First-principles data

r2SCAN+rVV10 gives a surface Co atom (bonded to 9 Co, and to 2 F of the adsorbate; 0.2 Å above the adsorbate-free surface's top heavy atom) beside reacted NF3 (split into N (on Co) and 3 × F (on Co)) on bare Co(0001) (coverage 1.19 per nm²) (remark: other products may be lower) a shortest Co–Co bond of 2.48 Å, an upper end of the Co–Co bond-length range of 2.57 Å and a distance from surface Co to the bonded F atom of the adsorbate of 2.05 Å.